DFT results

r²SCAN predicts that Au3 Cs1 Cu2 (space group P6/mmm, #191) has an energy of formation of -0.1 eV/atom.

r²SCAN predicts that Pd4Ag3Hg (space group Pmmm) has an energy of formation of -0.1 eV/atom.